Calculated properties

[HSE06] BaTiTeO6 (Pmc21): calculated band gap = 3.15 eV
[HSE06] KHg2NbMo2Te2Se4 (Cmcm): calculated band gap = 0.99 eV